Simulation summary

[Ti(C5HF6O2)(OH)3(H2O)] (solvent: water), octahedral, singlet, ligand bound by 2 carbonyl O; ligand, in any protonation state: hexafluoroacetylacetonate by ωB97M-V/SMD//B3LYP-D4 with 12 explicit outer waters -> total intrinsic atomic orbital charge on the outer waters 0.13 e
[WO(O2)(OH)2(H2O)2] (solvent: water), pentagonal bipyramidal, singlet, ligand bound by 2 O; ligand, in any protonation state: peroxide by ωB97M-V/SMD//B3LYP-D4 with 12 explicit outer waters -> total intrinsic atomic orbital charge on the outer waters 0.19 e